r²SCAN run on BaMg4Ge3 (space group P4/mmm, no. 123) finished: per-axis rms displacement of Ba atoms from equilibrium at 0 K = 0.040 Å, per-axis rms displacement of Mg atoms from equilibrium at 0 K = 0.060 Å, per-axis rms displacement of Ge atoms from equilibrium at 0 K = 0.043 Å
r²SCAN run on Mg2GeS4 (space group I-42m) finished: per-axis rms displacement of Mg atoms from equilibrium at 0 K = 0.062 Å, per-axis rms displacement of Ge atoms from equilibrium at 0 K = 0.043 Å, per-axis rms displacement of S atoms from equilibrium at 0 K = 0.057 Å
r2SCAN+U run on MnFe2F6 (space group P42/mnm) finished: per-axis rms displacement of Mn atoms from equilibrium at 0 K = 0.045 Å, per-axis rms displacement of Fe atoms from equilibrium at 0 K = 0.043 Å, per-axis rms displacement of F atoms from equilibrium at 0 K = 0.066 Å
r²SCAN run on NiAs-type BaO (space group P63/mmc) finished: per-axis rms displacement of Ba atoms from equilibrium at 0 K = 0.037 Å, per-axis rms displacement of O atoms from equilibrium at 0 K = 0.070 Å